DFT results

| formula | space group | case | theory | remark | surface energy γ [J/m^2] |
|---|---|---|---|---|---|
| iron niobium oxide (FeNbO4) | C2/m | (110) slab | r2SCAN+U | - | 0.8 |
| LaIn(BO3)2 | R-3 | (10-14) slab | r²SCAN | - | 0.8 |
| (BF3)(PF3) | P2_12_12_1 | (111) slab | r2SCAN+rVV10 | - | 0.1 |
| iron cobalt boride (Fe5CoB2) | Pmn2_1 | (211) slab | r²SCAN | - | 2.6 |
| calcium gallium oxide (Ca2Ga2O5) | Ima2 | (211) slab | r²SCAN | - | 1.4 |
| Mn5SiB2 | I4/mcm | (001) slab | r²SCAN | - | 2.1 |
| PdO2 | Pa-3 | (111) surface | r2SCAN+rVV10 | - | 1.6 |
| ZnMnMo3O8 | P63mc | (10-12) surface | r2SCAN+U | may be polar | 1.3 |
| wurtzite BeTe | - | (21-30) slab | r2SCAN+rVV10 | - | 0.6 |
| Rb2BiNbO6 | Fm-3m | (211) surface | r²SCAN | - | 0.6 |
| ScSnTe | P4/nmm | (001) surface | r²SCAN | - | 0.4 |
| intermetallic ZrAu3 | Pmmn | (001) slab | r2SCAN+rVV10 | - | 1.7 |
| Mg3Zn(O2)4 | R-3 | (21-31) slab | r²SCAN | - | 1.4 |
| LiFe2AlRh2O8 | P4_32_12 | (100) slab | r2SCAN+U | may be polar | 1.7 |
| copper oxide (Cu2O3) | Fdd2 | (311) slab | r2SCAN+U | may be polar | 0.9 |
| Li2InSb | Fm-3m | (111) surface | r2SCAN+rVV10 | perhaps lowered by a distortion | 0.4 |
| (NO)(BF4) | Pnma | (110) surface | r2SCAN+rVV10 | - | 0.2 |
| Ir2Al3 | Immm | (110) surface | r²SCAN | - | 1.4 |
| silver tantalum telluride (Ag3TaTe4) | P-43m | (100) slab | r2SCAN+rVV10 | may be polar | 0.5 |
| NbVO2Cl4 | P1 | (100) surface | r²SCAN | - | 0.0 |
| molybdenum carbide (Mo3C2) | R-3c | (11-20) slab | r²SCAN | - | 2.9 |
| Hf3W2Si3B | P6_3/mcm | (10-10) slab | r²SCAN | - | 2.0 |
| YSiBrF4 | P2_1/m | (201) slab | r²SCAN | - | 0.4 |
| CuTaO3 | C2/m | (110) surface | r2SCAN+U | - | 0.8 |
| K2InHf2O2N3 | R-3m | (0001) surface | r²SCAN | may be polar | 0.9 |
| Cr9C7N2 | Amm2 | (071) slab, NM calculation | r²SCAN | - | 3.8 |
| AgAlSi2As4 | I-4 | (211) slab | r²SCAN | may be polar | 0.7 |
| Sc12C5S7 | P2/m | (131) surface | r²SCAN | - | 0.9 |
| GaSnAsO6 | P312 | (10-11) surface | r²SCAN | may be polar | 1.4 |
| niobium palladium telluride (Nb2PdTe6) | C2/m | (001) slab | r²SCAN | - | 0.1 |
| vanadium boride (VB4) | Immm | (010) slab | r²SCAN | - | 2.8 |
| AgZnBeAlSe4 | I-4 | (102) slab | r²SCAN | - | 0.4 |